Co1 Cu1 La2 N1 (P4/mmm) was studied in DFT (r2SCAN), where its states at the Fermi level equals 0.60 per eV per atom.
Np3 O12 Pa1 Rb2 (P-1) was studied in r²SCAN+U, where its mean Bader charge (Rb) equals 0.92 e, its mean Bader charge (Pa) equals 2.99 e, its mean Bader charge (Np) equals 2.83 e and its mean Bader charge (O) equals -1.11 e.